Within HISS, a Si dangling bond (backed by three Si, a centre of the Pb family) with B in place of the Si near the interface of SiO$_{2}$ layer on Si$_{0.75}$Ge$_{0.25}$(110) strained to match silicon in-plane (Si$_{0.75}$Ge$_{0.25}$ side of interface 2, d = 0.8 Å) (remark: one site in one model; not checked against measurements) is found to have a passivation reaction energy (negative if exothermic) exchanging atoms with α-rhombohedral B and Si (Fermi level at mid-gap of Si0.75Ge0.25) of 0.18 eV.